Simulation summary

| Formula | Symmetry | Case | Theory | Remark | Formation energy relative to that of off-center Cl on Pd's site [eV] |
|---|---|---|---|---|---|
| PdSi | Pnma | Cl at a vacancy of Si near Si on Pd's site | r²SCAN | not checked against measurements | -0.60 |